Compound & Case & Method & Remark & Effective correlation energy U (charge +1) [eV] \\
\hline
interstitial O near the interface of SiO2 on 4H-SiC(11-20) & 0.6 Å into the amorphous SiO2 from interface 1, bonded to 2 Si at charge +2, bonded to 2 Si at charge -2 & HSE06 & one site in one model; the defect moves or rebonds away from this site; this method missed its lab check & -0.40 \\